{"formula": "bare NiSi(010), in the setting Pnma, whose b is the shortest axis", "case": "surface Ni atom (bonded to 4 Si, and to Cl of the adsorbate; 0.2 Å above the adsorbate-free surface's top heavy atom) beside intact adsorbed InCl3, coverage 0.89 per nm²", "xc": "r2SCAN ΔSCF on r2SCAN+rVV10 geometries", "remark": "its lab check passed, but had no case like this; the thin slab distorts; the surface is metastable, as it has a lower form; partly dissociated, with a bond stretched by over 18%; at best metastable, as a reacted form is lower", "Ni 2p3/2 relative binding energy (substrate line set to zero) [eV]": -0.83, "initial-state contribution to the Ni 2p3/2 core-level shift relative to the substrate peak [eV]": -0.79, "relaxation contribution to the Ni 2p3/2 chemical shift with respect to the substrate peak [eV]": -0.04}